Computed values

Compound  Symmetry  Case  Theory  Remark  Isotropic ²⁷Al hyperfine coupling a [MHz]  Axial ²⁷Al hyperfine coupling b (A∥ = a + 2b) [MHz]
α-aluminum oxide  R3̄c  Ta interstitial (Taᵢ), charge 0, spin 1/2, about C1 symmetry, nucleus: Al with 5 O at 1.78 to 2.06 Å, 2.31 Å from the atom with the most spin  r2SCAN on HSE06 geometries  the isotropic part lacks core polarization  -21.8  0.81